DFT results

crystal & space group & system & functional & remark & isotropic hyperfine coupling constant of ¹⁷⁷Hf [MHz] & dipolar ¹⁷⁷Hf hyperfine coupling constant T (A∥ = a$_{iso}$ + 2T) [MHz] \\
\hline
ferroelectric orthorhombic HfO$_2$ & - & $\mathrm{Sc_{Hf}}$-$\mathrm{Si_{Hf}}$ complex, charge -2, spin 1/2, about C1 symmetry, nucleus: Hf with 7 O at 2.09 to 2.23 Å, 3.32 Å from the atom with the most spin & HSE & the electron may be partly the host's own; the isotropic part lacks core polarization & 7.66 & 0.61 \\
HfZrO$_4$ & Pc, No. 7 & $\mathrm{Y_{Hf}}$-$\mathrm{H_{i}}$ complex, polar orthorhombic phase, Hf and Zr in alternate (001) planes, charge +1, spin 1/2, about C1 symmetry, nucleus: Hf with 7 O at 2.07 to 2.16 Å and 1 H at 2.42 Å, 3.22 Å from the atom with the most spin & PBEsol on HSE06 geometries & the isotropic part lacks core polarization & -4.60 & -0.11 \\
HfSiO4 & I41/amd & P on Si's site next to a vacancy of Si, charge 0, spin 1/2, about C1 symmetry, nucleus: Hf with 8 O at 1.94 to 2.39 Å, 4.29 Å from the atom with the most spin & HSE & the isotropic part lacks core polarization & 6.08 & 0.60 \\